Computed values

Mo at the Σ3 (112)[1-10] symmetric tilt grain boundary in fcc Cu, substituting for Cu, 1.6 solute atoms per nm²
functional: LDA
remark: the functionals differ on the solute's moment
magnetic moment of the Mo solute: 0.00 μB